DFT results

* monoclinic HfO2 in P21/c, Ti on Hf's site next to interstitial N, charge +2, C1 symmetry, local vibrational mode: the 2nd highest of 2, an asymmetric O-N-O stretch: HSE06 at r²SCAN's lattice (remark: its lab check passed, but had no case like this) wave number within the harmonic approximation 1041 1/cm
* a-InGaZnO₄ (6.9 OH/nm²), band of the twist of SiH2 bonded to N and O (mixed with the C-C stretch of CH3 bonded to C; one mode per cell) at the reacting site before the step O-H* + O-SiH2(NHtBu)* → (O)2SiH2* + tBuNH2 (earlier: SiH2(NHtBu)2 binds at O-H and loses NHtBu as tBuNH2), in-plane cell area of 1.2 nm²: r²SCAN+rVV10 (remark: such values missed their lab check in r2SCAN+rVV10; one small patch, and a learned potential made the glass) wave number (harmonic) 810 1/cm
* tetragonal HfO₄Si in I4₁/amd, No. 141, (V_Hf + P_Si) complex, charge -3, C2v symmetry, local vibrational mode: the 2nd highest of 2: RPBE at r²SCAN's lattice (remark: its lab check passed, but had no case like this; may lie within the host's longitudinal optical band) wave number within the harmonic approximation 1146 1/cm
* (101)-oriented alpha-cristobalite SiO₂ with 4.9 Q3 Si-OH surface sites per nm², band of the rock of CH2 bonded to C and O (mixed with the O-C stretch of CH2 bonded to C and O; the 2nd highest in wavenumber of 3 such; one mode per cell) at the reacting site after the step O-HfCl3* + glycol → O-HfCl2(OCH2CH2OH)* + HCl (earlier: HfCl4 binds at O-H and loses Cl as HCl), in-plane cell area of 1.6 nm²: DFT-PBEsol (remark: such values missed their lab check in r2SCAN+rVV10; another conformer than in r2SCAN+rVV10; the product may have lower forms) wave number (harmonic) 850 1/cm
* bare Ru(0001), band of the antisymmetric deformation of CH3 bonded to Si (mixed with the umbrella of CH3 bonded to N; the higher in wavenumber of 2 such; 3 modes per cell) at the reacting site after the step SiMe3* → SiMe2* + Me* (earlier: SiMe3(NMe2) dissociates at its bond to NMe2), 1.0 nm² cell: r²SCAN+rVV10 (remark: such values missed their lab check in r2SCAN+rVV10; the product may have lower forms) intensity-weighted average harmonic wavenumber 1423 1/cm, vibrational wavenumber in the harmonic approximation with hydrogen exchanged for deuterium 1032 1/cm
* zinc-blende GaP in F-43m, N on P's site next to a vacancy of P, charge +3, Cs symmetry, local vibrational mode: the 2nd highest of 3: RPBE at r²SCAN's lattice harmonic vibrational frequency (64-site supercell, single k-point) 480 1/cm
* ZB AsGa, (B_Ga + As_Ga) complex, charge 0, Cs symmetry, local vibrational mode: the highest of 3: HSE06 at r²SCAN's lattice harmonic vibrational frequency (64-site supercell, single k-point) 563 1/cm
* otherwise hydrogen-terminated Si(110) surface, band of the Si-N stretch of NH2 bonded to Si (one mode per cell) at the reacting site after the step NH3(g) → NH2* + H* (at two bonded surface atoms (bare Si and bare Si)), in-plane cell area of 1.3 nm²: DFT-PBEsol (remark: the product may have lower forms) wave number (harmonic) 807 1/cm
* Ir(111) (clean), band of the Hf-N stretch of N bonded to two C, Hf and Ir (mixed with the skeletal bend at N bonded to two C, Hf and Ir; one mode per cell) at the reacting site after the step Hf(NMe2)4 → Hf(NMe2)3* + NMe2*, in-plane cell area of 1.0 nm²: DFT-PBEsol (remark: such values missed their lab check in r2SCAN+rVV10; the product may have lower forms) wave number (harmonic) 514 1/cm
* AlN(10-10) surface with each top-layer Al capped by one OH and each top-layer N by one H, band of the Hf-Cl stretch of Cl bonded to Hf (2 modes per cell) at the reacting site after the step O-H* + HfCl4 → O-HfCl3* + HCl, in-plane cell area of 0.9 nm²: r²SCAN+rVV10 (remark: the product may have lower forms; less sure, as it couples to atoms that were held) intensity-weighted average harmonic wavenumber 335 1/cm, vibrational wavenumber in the harmonic approximation with hydrogen exchanged for deuterium 341 1/cm
* Mo(110) (clean), band of the rock of CH3 bonded to C (mixed with the skeletal bend at CH bonded to two C and N; skeletal bend at N bonded to two C and two Mo; the 6th highest in wavenumber of 8 such; one mode per cell) at the reacting site after the step SiH3(NiPr2) → SiH3* + NiPr2*, in-plane cell area of 1.1 nm²: rev-vdW-DF2 (remark: such values missed their lab check in r2SCAN+rVV10; the product may have lower forms) wave number (harmonic) 439 1/cm
* c-In₂O₃, Na_In defect, charge 0, C2 symmetry, local vibrational mode: the only one, mainly a stretch of O-O: RPBE at r²SCAN's lattice (remark: its lab check passed, but had no case like this) wave number within the harmonic approximation 778 1/cm
* OH-functionalized 4H-SiC(0001) with one group per top-layer Si atom, band of the O-H stretch of hydrogen-bonded OH bonded to Si (the 2nd highest in wavenumber of 3 such; one mode per cell) at the reacting site after the step O-H* + HfCl4 → O-HfCl3* + HCl, in-plane cell area of 1.0 nm²: rev-vdW-DF2 (remark: an idealized termination; the product may have lower forms) wave number (harmonic) 3380 1/cm
* Al(111) (clean), band of the Mo-F stretch of F bonded to Al and Mo (the 3rd highest in wavenumber of 3 such; one mode per cell) at the reacting site after the step MoF6 → MoF5* + F*, in-plane cell area of 1.1 nm²: DFT-PBEsol (remark: such values missed their lab check in r2SCAN+rVV10; the product may have lower forms) wave number (harmonic) 305 1/cm
* θ-Al₂O₃ in C2/m, No. 12, (Hᵢ + Mg_Al) complex, charge 0, C1 symmetry, local vibrational mode: the 2nd highest of 2, a bend or wag of H across its bond to O: RPBE at r²SCAN's lattice wave number within the harmonic approximation 1242 1/cm
* clean InP(110) slab, band of the antisymmetric C-H stretch of CH3 bonded to N (the higher in wavenumber of 2 such; 2 modes per cell) at the reacting site after the step SiMe3(NMe2) → SiMe3* + NMe2*, in-plane cell area of 1.5 nm²: rev-vdW-DF2 (remark: the product may have lower forms) intensity-weighted average harmonic wavenumber 2960 1/cm
* wurtzite ZnO in P63mc, P on O's site, charge 0, Cs symmetry, local vibrational mode: the 2nd highest of 3, in a phonon gap: PBEsol at r²SCAN's lattice (remark: its lab check passed, but had no case like this; may depend on the cell's size and k-points) wave number within the harmonic approximation 338 1/cm
* zinc-blende CdTe in F-43m, P on Te's site next to a vacancy of Te, charge +1, Cs symmetry, local vibrational mode: the 2nd highest of 4 found about its light atoms: RPBE at r²SCAN's lattice harmonic vibrational frequency (64-site supercell, single k-point) 313 1/cm
* wurtzite GaN in P6₃mc, No. 186, (Liᵢ + B_Ga) complex, charge +1, Cs symmetry, local vibrational mode: the 6th highest of 9, in a phonon gap: DFT-r2SCAN (remark: its lab check passed, but had no case like this) wave number within the harmonic approximation 442 1/cm, ω_harm (defect B: ¹¹B → ¹⁰B) 446 1/cm, harmonic frequency ω with nitrogen-15 substituted for one nitrogen-14 atom at a distance of 1.79 Å from the defect's boron 438 1/cm
* monoclinic O₂Zr, (Hf_Zr + C_O) complex, charge +4, at a 3-fold site of O, C1 symmetry, local vibrational mode: the 3rd highest of 3: RPBE at r²SCAN's lattice (remark: its lab check passed, but had no case like this; the structure may be metastable in r2SCAN; may lie within the host's longitudinal optical band) wave number within the harmonic approximation 832 1/cm
* HfZrO4 in Pc, C on O's site next to La on Hf's site, polar orthorhombic phase, Hf and Zr in alternate (001) planes, charge -1, at a 4-fold site of O, C1 symmetry, local vibrational mode: the only one, an asymmetric Zr-C-Hf stretch: RPBE at r²SCAN's lattice (remark: its lab check passed, but had no case like this) wave number within the harmonic approximation 851 1/cm
* (0001) surface of β-Si₃N₄ bearing 6.0 NH₂ and 6.0 NH per square nanometer, band of the N-H stretch of weakly hydrogen-bonded NH bonded to two Si (2 modes per cell) at the reacting site after the step N-H* + N-Hf(NH2)3* → (N)2Hf(NH2)2* + NH3 (earlier: HfCl4 binds at N-H and loses Cl as HCl, then NH3 replaces the grafted group's Cl with NH2, releasing HCl (three times)), in-plane cell area of 1.5 nm²: r²SCAN+rVV10 (remark: such values missed their lab check in r2SCAN+rVV10; the product may have lower forms) intensity-weighted average harmonic wavenumber 3432 1/cm, vibrational wavenumber in the harmonic approximation with hydrogen exchanged for deuterium 2507 1/cm
* hexagonal La2O3 in P-3m1, Al on La's site next to N on O's site, charge +2, at a 4-fold site of O, C1 symmetry, local vibrational mode: the 2nd highest of 5: PBEsol at r²SCAN's lattice (remark: its lab check passed, but had no case like this) wave number within the harmonic approximation 687 1/cm
* zinc-blende GeSi, (Sb_Si + B_Ge) complex, an ordered alloy, charge 0, C3v symmetry, local vibrational mode: the 3rd highest of 3, 2-fold degenerate, in a phonon gap: RPBE at r²SCAN's lattice (remark: its lab check passed, but had no case like this) harmonic vibrational frequency (64-site supercell, single k-point) 286 1/cm